Simulation summary

r2SCAN+rVV10 gives Ta2CSeS [P3m1, No. 156] a bulk elastic modulus of 76 GPa. r2SCAN+rVV10 predicts that PuUBa2S6 [P21/c, No. 14] has an effective mass of holes at 16° to the bc-plane normal of 4.1 mₑ, a hole effective mass along b of 8.5 mₑ and a mh at 16° to [001] of 14 mₑ. r2SCAN+U predicts that dilithium iron tetrachloride [Imma, No. 74] has an effective mass of electrons of 19.00 mₑ. r2SCAN+U predicts that dimanganese diphosphate [P21/c, No. 14] has a magnetic moment per atom of 0.0 Bohr magnetons per atom.